Computed values

cesium indium bismuth arsenide Cs₃InBiAs [Ima2], temperature: 300
functional: Boltzmann equation in PET-MAD, on a structure that the potential relaxed and DFT didn't
ratio of coherences' conductivity κC to total lattice thermal conductivity at 300 K (Boltzmann equation, machine-learned force field): 37.37 %
τ_4ph⁻¹/τ_tot⁻¹ for heat-carrying phonons at T = 300 K (machine-learned potential, Boltzmann equation): 17.5 %
κ-weighted median phonon MFP (MLIP, BTE, 300 K): 2.7 nm
aa component of the lattice thermal conductivity tensor at 300 K (phonon Boltzmann equation, ML interatomic potential): 0.31 W/(m·K)
b-axis lattice thermal conductivity at 300 K (machine-learned interatomic potential, phonon BTE): 0.13 W/(m·K)
κph ∥ c (300 K, BTE, ML potential): 0.15 W/(m·K)

CuPd4O5 [Cccm], temperature: 300
functional: Boltzmann equation in PET-MAD, on a structure that the potential relaxed and DFT didn't
ratio of coherences' conductivity κC to total lattice thermal conductivity at 300 K (Boltzmann equation, machine-learned force field): 2.00 %
τ_4ph⁻¹/τ_tot⁻¹ for heat-carrying phonons at T = 300 K (machine-learned potential, Boltzmann equation): 10.0 %
κ-weighted median phonon MFP (MLIP, BTE, 300 K): 101.1 nm
aa component of the lattice thermal conductivity tensor at 300 K (phonon Boltzmann equation, ML interatomic potential): 28.49 W/(m·K)
b-axis lattice thermal conductivity at 300 K (machine-learned interatomic potential, phonon BTE): 37.96 W/(m·K)
κph ∥ c (300 K, BTE, ML potential): 37.31 W/(m·K)

RbBaSr₃MgSbTe₄ [P4/nmm], temperature: 300
functional: Boltzmann equation in PET-MAD, on a structure that the potential relaxed and DFT didn't
ratio of coherences' conductivity κC to total lattice thermal conductivity at 300 K (Boltzmann equation, machine-learned force field): 6.49 %
τ_4ph⁻¹/τ_tot⁻¹ for heat-carrying phonons at T = 300 K (machine-learned potential, Boltzmann equation): 14.1 %
κ-weighted median phonon MFP (MLIP, BTE, 300 K): 21.1 nm
aa component of the lattice thermal conductivity tensor at 300 K (phonon Boltzmann equation, ML interatomic potential): 4.55 W/(m·K)
b-axis lattice thermal conductivity at 300 K (machine-learned interatomic potential, phonon BTE): 4.55 W/(m·K)
κph ∥ c (300 K, BTE, ML potential): 1.49 W/(m·K)

Cs₂TlScB₂O₆ [P2₁/c], temperature: 300
functional: Boltzmann equation in PET-MAD, on a structure that the potential relaxed and DFT didn't
ratio of coherences' conductivity κC to total lattice thermal conductivity at 300 K (Boltzmann equation, machine-learned force field): 44.51 %
τ_4ph⁻¹/τ_tot⁻¹ for heat-carrying phonons at T = 300 K (machine-learned potential, Boltzmann equation): 15.8 %
κ-weighted median phonon MFP (MLIP, BTE, 300 K): 6.3 nm
aa component of the lattice thermal conductivity tensor at 300 K (phonon Boltzmann equation, ML interatomic potential): 0.57 W/(m·K)
b-axis lattice thermal conductivity at 300 K (machine-learned interatomic potential, phonon BTE): 0.58 W/(m·K)
κph ∥ c (300 K, BTE, ML potential): 0.52 W/(m·K)

NaAlSi₇P₂ [R3m], temperature: 300
functional: Boltzmann equation in PET-MAD, on a structure that the potential relaxed and DFT didn't
ratio of coherences' conductivity κC to total lattice thermal conductivity at 300 K (Boltzmann equation, machine-learned force field): 1.13 %
τ_4ph⁻¹/τ_tot⁻¹ for heat-carrying phonons at T = 300 K (machine-learned potential, Boltzmann equation): 16.0 %
κ-weighted median phonon MFP (MLIP, BTE, 300 K): 30.9 nm
aa component of the lattice thermal conductivity tensor at 300 K (phonon Boltzmann equation, ML interatomic potential): 18.74 W/(m·K)
b-axis lattice thermal conductivity at 300 K (machine-learned interatomic potential, phonon BTE): 18.74 W/(m·K)
κph ∥ c (300 K, BTE, ML potential): 1.73 W/(m·K)

cobalt rhodium oxide CoRh₃O₆ [R-3], temperature: 300
functional: Boltzmann equation in PET-MAD, on a structure that the potential relaxed and DFT didn't
ratio of coherences' conductivity κC to total lattice thermal conductivity at 300 K (Boltzmann equation, machine-learned force field): 2.82 %
τ_4ph⁻¹/τ_tot⁻¹ for heat-carrying phonons at T = 300 K (machine-learned potential, Boltzmann equation): 3.9 %
κ-weighted median phonon MFP (MLIP, BTE, 300 K): 68.9 nm
aa component of the lattice thermal conductivity tensor at 300 K (phonon Boltzmann equation, ML interatomic potential): 10.82 W/(m·K)
b-axis lattice thermal conductivity at 300 K (machine-learned interatomic potential, phonon BTE): 10.82 W/(m·K)
κph ∥ c (300 K, BTE, ML potential): 11.71 W/(m·K)

ZnAlAsSe [Pmm2], temperature: 300, grain: 20
functional: Boltzmann equation in PET-MAD, on a structure that the potential relaxed and DFT didn't
ratio of coherences' conductivity κC to total lattice thermal conductivity at 300 K (Boltzmann equation, machine-learned force field): 0.24 %
τ_4ph⁻¹/τ_tot⁻¹ for heat-carrying phonons at T = 300 K (machine-learned potential, Boltzmann equation): 10.2 %
κ-weighted median phonon MFP (MLIP, BTE, 300 K): 212.3 nm
aa component of the lattice thermal conductivity tensor at 300 K (phonon Boltzmann equation, ML interatomic potential): 17.48 W/(m·K)
b-axis lattice thermal conductivity at 300 K (machine-learned interatomic potential, phonon BTE): 21.53 W/(m·K)
κph ∥ c (300 K, BTE, ML potential): 14.66 W/(m·K)

MgSiSb2 [I-42d], temperature: 300
functional: Boltzmann equation in PET-MAD, on a structure that the potential relaxed and DFT didn't
ratio of coherences' conductivity κC to total lattice thermal conductivity at 300 K (Boltzmann equation, machine-learned force field): 0.80 %
τ_4ph⁻¹/τ_tot⁻¹ for heat-carrying phonons at T = 300 K (machine-learned potential, Boltzmann equation): 13.7 %
κ-weighted median phonon MFP (MLIP, BTE, 300 K): 162.7 nm
aa component of the lattice thermal conductivity tensor at 300 K (phonon Boltzmann equation, ML interatomic potential): 10.08 W/(m·K)
b-axis lattice thermal conductivity at 300 K (machine-learned interatomic potential, phonon BTE): 10.08 W/(m·K)
κph ∥ c (300 K, BTE, ML potential): 11.24 W/(m·K)

Cu₂GeO₄ [I4₁/amd], temperature: 300
functional: Boltzmann equation in PET-OMat, on a structure that the potential relaxed and DFT didn't
ratio of coherences' conductivity κC to total lattice thermal conductivity at 300 K (Boltzmann equation, machine-learned force field): 3.57 %
τ_4ph⁻¹/τ_tot⁻¹ for heat-carrying phonons at T = 300 K (machine-learned potential, Boltzmann equation): 6.8 %
κ-weighted median phonon MFP (MLIP, BTE, 300 K): 41.3 nm
aa component of the lattice thermal conductivity tensor at 300 K (phonon Boltzmann equation, ML interatomic potential): 18.96 W/(m·K)
b-axis lattice thermal conductivity at 300 K (machine-learned interatomic potential, phonon BTE): 18.96 W/(m·K)
κph ∥ c (300 K, BTE, ML potential): 3.47 W/(m·K)

yttrium tungstate (Y₂W₃O₁₂) [C2/c], temperature: 300
functional: Boltzmann equation in PET-MAD, on a structure that the potential relaxed and DFT didn't
ratio of coherences' conductivity κC to total lattice thermal conductivity at 300 K (Boltzmann equation, machine-learned force field): 31.00 %
τ_4ph⁻¹/τ_tot⁻¹ for heat-carrying phonons at T = 300 K (machine-learned potential, Boltzmann equation): 6.0 %
κ-weighted median phonon MFP (MLIP, BTE, 300 K): 6.7 nm
aa component of the lattice thermal conductivity tensor at 300 K (phonon Boltzmann equation, ML interatomic potential): 1.55 W/(m·K)
b-axis lattice thermal conductivity at 300 K (machine-learned interatomic potential, phonon BTE): 1.43 W/(m·K)
κph ∥ c (300 K, BTE, ML potential): 1.53 W/(m·K)

ScPdBi intermetallic [F-43m], temperature: 300, grain: 50
functional: Boltzmann equation in PET-MAD, on a structure that the potential relaxed and DFT didn't
ratio of coherences' conductivity κC to total lattice thermal conductivity at 300 K (Boltzmann equation, machine-learned force field): 0.74 %
τ_4ph⁻¹/τ_tot⁻¹ for heat-carrying phonons at T = 300 K (machine-learned potential, Boltzmann equation): 7.8 %
κ-weighted median phonon MFP (MLIP, BTE, 300 K): 79.1 nm
aa component of the lattice thermal conductivity tensor at 300 K (phonon Boltzmann equation, ML interatomic potential): 9.25 W/(m·K)
b-axis lattice thermal conductivity at 300 K (machine-learned interatomic potential, phonon BTE): 9.25 W/(m·K)
κph ∥ c (300 K, BTE, ML potential): 9.25 W/(m·K)

silver gallium selenide (AgGaSe₂) [Pna2₁], temperature: 300
functional: Boltzmann equation in PET-MAD, on a structure that the potential relaxed and DFT didn't
ratio of coherences' conductivity κC to total lattice thermal conductivity at 300 K (Boltzmann equation, machine-learned force field): 18.95 %
τ_4ph⁻¹/τ_tot⁻¹ for heat-carrying phonons at T = 300 K (machine-learned potential, Boltzmann equation): 23.0 %
κ-weighted median phonon MFP (MLIP, BTE, 300 K): 14.8 nm
aa component of the lattice thermal conductivity tensor at 300 K (phonon Boltzmann equation, ML interatomic potential): 0.58 W/(m·K)
b-axis lattice thermal conductivity at 300 K (machine-learned interatomic potential, phonon BTE): 0.67 W/(m·K)
κph ∥ c (300 K, BTE, ML potential): 0.68 W/(m·K)
experiment: AgGaSe2 (I-42d): thermal conductivity = 1.1 W/(m K) (single crystal, in the basal plane), thermal conductivity = 1 W/(m K) (single crystal, along c)

Rb7NbBi2Sb2 [P21], temperature: 300
functional: Boltzmann equation in PET-MAD, on a structure that the potential relaxed and DFT didn't
ratio of coherences' conductivity κC to total lattice thermal conductivity at 300 K (Boltzmann equation, machine-learned force field): 50.22 %
τ_4ph⁻¹/τ_tot⁻¹ for heat-carrying phonons at T = 300 K (machine-learned potential, Boltzmann equation): 13.9 %
κ-weighted median phonon MFP (MLIP, BTE, 300 K): 7.6 nm
aa component of the lattice thermal conductivity tensor at 300 K (phonon Boltzmann equation, ML interatomic potential): 0.19 W/(m·K)
b-axis lattice thermal conductivity at 300 K (machine-learned interatomic potential, phonon BTE): 0.20 W/(m·K)
κph ∥ c (300 K, BTE, ML potential): 0.20 W/(m·K)

LaTiSbO₆ [P312], temperature: 300
functional: Boltzmann equation in PET-MAD, on a structure that the potential relaxed and DFT didn't
ratio of coherences' conductivity κC to total lattice thermal conductivity at 300 K (Boltzmann equation, machine-learned force field): 4.64 %
τ_4ph⁻¹/τ_tot⁻¹ for heat-carrying phonons at T = 300 K (machine-learned potential, Boltzmann equation): 5.1 %
κ-weighted median phonon MFP (MLIP, BTE, 300 K): 23.8 nm
aa component of the lattice thermal conductivity tensor at 300 K (phonon Boltzmann equation, ML interatomic potential): 5.78 W/(m·K)
b-axis lattice thermal conductivity at 300 K (machine-learned interatomic potential, phonon BTE): 5.78 W/(m·K)
κph ∥ c (300 K, BTE, ML potential): 4.81 W/(m·K)

palladium platinum sulfide Pd₂PtS₃ [P-4m2], temperature: 300
functional: Boltzmann equation in PET-MAD, on a structure that the potential relaxed and DFT didn't
ratio of coherences' conductivity κC to total lattice thermal conductivity at 300 K (Boltzmann equation, machine-learned force field): 0.54 %
τ_4ph⁻¹/τ_tot⁻¹ for heat-carrying phonons at T = 300 K (machine-learned potential, Boltzmann equation): 7.8 %
κ-weighted median phonon MFP (MLIP, BTE, 300 K): 119.2 nm
aa component of the lattice thermal conductivity tensor at 300 K (phonon Boltzmann equation, ML interatomic potential): 36.64 W/(m·K)
b-axis lattice thermal conductivity at 300 K (machine-learned interatomic potential, phonon BTE): 36.64 W/(m·K)
κph ∥ c (300 K, BTE, ML potential): 18.61 W/(m·K)

ordered Cd₀.₅Zn₀.₅Sb₂ [P2₁/c], temperature: 300
functional: Boltzmann equation in PET-MAD, on a structure that the potential relaxed and DFT didn't
ratio of coherences' conductivity κC to total lattice thermal conductivity at 300 K (Boltzmann equation, machine-learned force field): 2.22 %
τ_4ph⁻¹/τ_tot⁻¹ for heat-carrying phonons at T = 300 K (machine-learned potential, Boltzmann equation): 11.5 %
κ-weighted median phonon MFP (MLIP, BTE, 300 K): 157.7 nm
aa component of the lattice thermal conductivity tensor at 300 K (phonon Boltzmann equation, ML interatomic potential): 4.32 W/(m·K)
b-axis lattice thermal conductivity at 300 K (machine-learned interatomic potential, phonon BTE): 4.06 W/(m·K)
κph ∥ c (300 K, BTE, ML potential): 5.46 W/(m·K)

thallium hafnium vanadium oxide TlHfVO₅ [P-1], temperature: 300
functional: Boltzmann equation in PET-MAD, on a structure that the potential relaxed and DFT didn't
ratio of coherences' conductivity κC to total lattice thermal conductivity at 300 K (Boltzmann equation, machine-learned force field): 9.81 %
τ_4ph⁻¹/τ_tot⁻¹ for heat-carrying phonons at T = 300 K (machine-learned potential, Boltzmann equation): 8.6 %
κ-weighted median phonon MFP (MLIP, BTE, 300 K): 18.0 nm
aa component of the lattice thermal conductivity tensor at 300 K (phonon Boltzmann equation, ML interatomic potential): 2.77 W/(m·K)
b-axis lattice thermal conductivity at 300 K (machine-learned interatomic potential, phonon BTE): 2.32 W/(m·K)
κph ∥ c (300 K, BTE, ML potential): 2.81 W/(m·K)

calcium beryllium silicide CaBeSi [P4/nmm], temperature: 300
functional: Boltzmann equation in PET-MAD, on a structure that the potential relaxed and DFT didn't
ratio of coherences' conductivity κC to total lattice thermal conductivity at 300 K (Boltzmann equation, machine-learned force field): 2.40 %
τ_4ph⁻¹/τ_tot⁻¹ for heat-carrying phonons at T = 300 K (machine-learned potential, Boltzmann equation): 11.0 %
κ-weighted median phonon MFP (MLIP, BTE, 300 K): 26.5 nm
aa component of the lattice thermal conductivity tensor at 300 K (phonon Boltzmann equation, ML interatomic potential): 9.23 W/(m·K)
b-axis lattice thermal conductivity at 300 K (machine-learned interatomic potential, phonon BTE): 9.23 W/(m·K)
κph ∥ c (300 K, BTE, ML potential): 4.96 W/(m·K)

Li2BaBe4As4 [I4/mmm], temperature: 300
functional: Boltzmann equation in PET-MAD, on a structure that the potential relaxed and DFT didn't
ratio of coherences' conductivity κC to total lattice thermal conductivity at 300 K (Boltzmann equation, machine-learned force field): 5.19 %
τ_4ph⁻¹/τ_tot⁻¹ for heat-carrying phonons at T = 300 K (machine-learned potential, Boltzmann equation): 10.5 %
κ-weighted median phonon MFP (MLIP, BTE, 300 K): 12.3 nm
aa component of the lattice thermal conductivity tensor at 300 K (phonon Boltzmann equation, ML interatomic potential): 6.24 W/(m·K)
b-axis lattice thermal conductivity at 300 K (machine-learned interatomic potential, phonon BTE): 6.24 W/(m·K)
κph ∥ c (300 K, BTE, ML potential): 2.82 W/(m·K)

strontium copper oxide SrCuO₂ [Cmcm], temperature: 300
functional: Boltzmann equation in PET-OMat, on a structure that the potential relaxed and DFT didn't
ratio of coherences' conductivity κC to total lattice thermal conductivity at 300 K (Boltzmann equation, machine-learned force field): 6.41 %
τ_4ph⁻¹/τ_tot⁻¹ for heat-carrying phonons at T = 300 K (machine-learned potential, Boltzmann equation): 8.0 %
κ-weighted median phonon MFP (MLIP, BTE, 300 K): 22.5 nm
aa component of the lattice thermal conductivity tensor at 300 K (phonon Boltzmann equation, ML interatomic potential): 3.03 W/(m·K)
b-axis lattice thermal conductivity at 300 K (machine-learned interatomic potential, phonon BTE): 4.90 W/(m·K)
κph ∥ c (300 K, BTE, ML potential): 6.54 W/(m·K)

Cr2F5 [C2/c], temperature: 300
functional: Boltzmann equation in PET-OMat, on a structure that the potential relaxed and DFT didn't
ratio of coherences' conductivity κC to total lattice thermal conductivity at 300 K (Boltzmann equation, machine-learned force field): 18.79 %
τ_4ph⁻¹/τ_tot⁻¹ for heat-carrying phonons at T = 300 K (machine-learned potential, Boltzmann equation): 20.1 %
κ-weighted median phonon MFP (MLIP, BTE, 300 K): 3.0 nm
aa component of the lattice thermal conductivity tensor at 300 K (phonon Boltzmann equation, ML interatomic potential): 1.84 W/(m·K)
b-axis lattice thermal conductivity at 300 K (machine-learned interatomic potential, phonon BTE): 3.20 W/(m·K)
κph ∥ c (300 K, BTE, ML potential): 2.98 W/(m·K)

tin arsenide SnAs₃ [Pnnm], temperature: 300
functional: Boltzmann equation in PET-MAD, on a structure that the potential relaxed and DFT didn't
ratio of coherences' conductivity κC to total lattice thermal conductivity at 300 K (Boltzmann equation, machine-learned force field): 0.67 %
τ_4ph⁻¹/τ_tot⁻¹ for heat-carrying phonons at T = 300 K (machine-learned potential, Boltzmann equation): 9.6 %
κ-weighted median phonon MFP (MLIP, BTE, 300 K): 59.7 nm
aa component of the lattice thermal conductivity tensor at 300 K (phonon Boltzmann equation, ML interatomic potential): 2.02 W/(m·K)
b-axis lattice thermal conductivity at 300 K (machine-learned interatomic potential, phonon BTE): 4.30 W/(m·K)
κph ∥ c (300 K, BTE, ML potential): 21.65 W/(m·K)

AgMnO2 [C2/m], temperature: 300, grain: 50
functional: Boltzmann equation in PET-OMat, on a structure that the potential relaxed and DFT didn't
ratio of coherences' conductivity κC to total lattice thermal conductivity at 300 K (Boltzmann equation, machine-learned force field): 0.58 %
τ_4ph⁻¹/τ_tot⁻¹ for heat-carrying phonons at T = 300 K (machine-learned potential, Boltzmann equation): 11.5 %
κ-weighted median phonon MFP (MLIP, BTE, 300 K): 53.4 nm
aa component of the lattice thermal conductivity tensor at 300 K (phonon Boltzmann equation, ML interatomic potential): 9.02 W/(m·K)
b-axis lattice thermal conductivity at 300 K (machine-learned interatomic potential, phonon BTE): 29.01 W/(m·K)
κph ∥ c (300 K, BTE, ML potential): 23.81 W/(m·K)

ordered Mg₀.₅Zn₀.₅S [P-4m2], temperature: 300
functional: Boltzmann equation in PET-MAD, on a structure that the potential relaxed and DFT didn't
ratio of coherences' conductivity κC to total lattice thermal conductivity at 300 K (Boltzmann equation, machine-learned force field): 0.34 %
τ_4ph⁻¹/τ_tot⁻¹ for heat-carrying phonons at T = 300 K (machine-learned potential, Boltzmann equation): 9.0 %
κ-weighted median phonon MFP (MLIP, BTE, 300 K): 110.6 nm
aa component of the lattice thermal conductivity tensor at 300 K (phonon Boltzmann equation, ML interatomic potential): 22.37 W/(m·K)
b-axis lattice thermal conductivity at 300 K (machine-learned interatomic potential, phonon BTE): 22.37 W/(m·K)
κph ∥ c (300 K, BTE, ML potential): 17.12 W/(m·K)

MgHfSb₂O₈ [Immm], temperature: 300, grain: 20
functional: Boltzmann equation in PET-MAD, on a structure that the potential relaxed and DFT didn't
ratio of coherences' conductivity κC to total lattice thermal conductivity at 300 K (Boltzmann equation, machine-learned force field): 1.18 %
τ_4ph⁻¹/τ_tot⁻¹ for heat-carrying phonons at T = 300 K (machine-learned potential, Boltzmann equation): 3.5 %
κ-weighted median phonon MFP (MLIP, BTE, 300 K): 75.1 nm
aa component of the lattice thermal conductivity tensor at 300 K (phonon Boltzmann equation, ML interatomic potential): 14.34 W/(m·K)
b-axis lattice thermal conductivity at 300 K (machine-learned interatomic potential, phonon BTE): 23.11 W/(m·K)
κph ∥ c (300 K, BTE, ML potential): 26.81 W/(m·K)

ordered Ga₀.₂₅Al₀.₇₅Sb [P-43m], temperature: 300
functional: Boltzmann equation in PET-MAD, on a structure that the potential relaxed and DFT didn't
ratio of coherences' conductivity κC to total lattice thermal conductivity at 300 K (Boltzmann equation, machine-learned force field): 1.00 %
τ_4ph⁻¹/τ_tot⁻¹ for heat-carrying phonons at T = 300 K (machine-learned potential, Boltzmann equation): 20.0 %
κ-weighted median phonon MFP (MLIP, BTE, 300 K): 874.8 nm
aa component of the lattice thermal conductivity tensor at 300 K (phonon Boltzmann equation, ML interatomic potential): 32.24 W/(m·K)
b-axis lattice thermal conductivity at 300 K (machine-learned interatomic potential, phonon BTE): 32.24 W/(m·K)
κph ∥ c (300 K, BTE, ML potential): 32.24 W/(m·K)

rubidium scandium telluride Rb₃ScTe₃ [C2/m], temperature: 300
functional: Boltzmann equation in PET-MAD, on a structure that the potential relaxed and DFT didn't
ratio of coherences' conductivity κC to total lattice thermal conductivity at 300 K (Boltzmann equation, machine-learned force field): 32.06 %
τ_4ph⁻¹/τ_tot⁻¹ for heat-carrying phonons at T = 300 K (machine-learned potential, Boltzmann equation): 18.9 %
κ-weighted median phonon MFP (MLIP, BTE, 300 K): 8.6 nm
aa component of the lattice thermal conductivity tensor at 300 K (phonon Boltzmann equation, ML interatomic potential): 0.27 W/(m·K)
b-axis lattice thermal conductivity at 300 K (machine-learned interatomic potential, phonon BTE): 0.30 W/(m·K)
κph ∥ c (300 K, BTE, ML potential): 0.32 W/(m·K)

Ru₂TiSn intermetallic [Fm-3m], temperature: 300
functional: Boltzmann equation in PET-MAD, on a structure that the potential relaxed and DFT didn't
ratio of coherences' conductivity κC to total lattice thermal conductivity at 300 K (Boltzmann equation, machine-learned force field): 0.72 %
τ_4ph⁻¹/τ_tot⁻¹ for heat-carrying phonons at T = 300 K (machine-learned potential, Boltzmann equation): 6.6 %
κ-weighted median phonon MFP (MLIP, BTE, 300 K): 39.4 nm
aa component of the lattice thermal conductivity tensor at 300 K (phonon Boltzmann equation, ML interatomic potential): 24.65 W/(m·K)
b-axis lattice thermal conductivity at 300 K (machine-learned interatomic potential, phonon BTE): 24.65 W/(m·K)
κph ∥ c (300 K, BTE, ML potential): 24.65 W/(m·K)

langasite-type La₃Ga₅HfO₁₄, temperature: 300
functional: Boltzmann equation in PET-MAD, on a structure that the potential relaxed and DFT didn't
ratio of coherences' conductivity κC to total lattice thermal conductivity at 300 K (Boltzmann equation, machine-learned force field): 29.40 %
τ_4ph⁻¹/τ_tot⁻¹ for heat-carrying phonons at T = 300 K (machine-learned potential, Boltzmann equation): 8.4 %
κ-weighted median phonon MFP (MLIP, BTE, 300 K): 9.0 nm
aa component of the lattice thermal conductivity tensor at 300 K (phonon Boltzmann equation, ML interatomic potential): 1.26 W/(m·K)
b-axis lattice thermal conductivity at 300 K (machine-learned interatomic potential, phonon BTE): 1.26 W/(m·K)
κph ∥ c (300 K, BTE, ML potential): 2.00 W/(m·K)

BaLa₂B₂C₂N₂ [P2₁/c], temperature: 300
functional: Boltzmann equation in PET-MAD, on a structure that the potential relaxed and DFT didn't
ratio of coherences' conductivity κC to total lattice thermal conductivity at 300 K (Boltzmann equation, machine-learned force field): 7.25 %
τ_4ph⁻¹/τ_tot⁻¹ for heat-carrying phonons at T = 300 K (machine-learned potential, Boltzmann equation): 8.9 %
κ-weighted median phonon MFP (MLIP, BTE, 300 K): 25.6 nm
aa component of the lattice thermal conductivity tensor at 300 K (phonon Boltzmann equation, ML interatomic potential): 3.73 W/(m·K)
b-axis lattice thermal conductivity at 300 K (machine-learned interatomic potential, phonon BTE): 2.58 W/(m·K)
κph ∥ c (300 K, BTE, ML potential): 2.98 W/(m·K)

cesium aluminum oxide Cs₃AlO₃ [P2₁/c], temperature: 300
functional: Boltzmann equation in PET-MAD, on a structure that the potential relaxed and DFT didn't
ratio of coherences' conductivity κC to total lattice thermal conductivity at 300 K (Boltzmann equation, machine-learned force field): 46.95 %
τ_4ph⁻¹/τ_tot⁻¹ for heat-carrying phonons at T = 300 K (machine-learned potential, Boltzmann equation): 14.5 %
κ-weighted median phonon MFP (MLIP, BTE, 300 K): 2.6 nm
aa component of the lattice thermal conductivity tensor at 300 K (phonon Boltzmann equation, ML interatomic potential): 0.52 W/(m·K)
b-axis lattice thermal conductivity at 300 K (machine-learned interatomic potential, phonon BTE): 0.35 W/(m·K)
κph ∥ c (300 K, BTE, ML potential): 0.53 W/(m·K)

indium(III) bromide (InBr₃) [R-3m], temperature: 300
functional: Boltzmann equation in PET-MAD, on a structure that the potential relaxed and DFT didn't
ratio of coherences' conductivity κC to total lattice thermal conductivity at 300 K (Boltzmann equation, machine-learned force field): 27.99 %
τ_4ph⁻¹/τ_tot⁻¹ for heat-carrying phonons at T = 300 K (machine-learned potential, Boltzmann equation): 14.5 %
κ-weighted median phonon MFP (MLIP, BTE, 300 K): 40.2 nm
aa component of the lattice thermal conductivity tensor at 300 K (phonon Boltzmann equation, ML interatomic potential): 0.78 W/(m·K)
b-axis lattice thermal conductivity at 300 K (machine-learned interatomic potential, phonon BTE): 0.78 W/(m·K)
κph ∥ c (300 K, BTE, ML potential): 0.40 W/(m·K)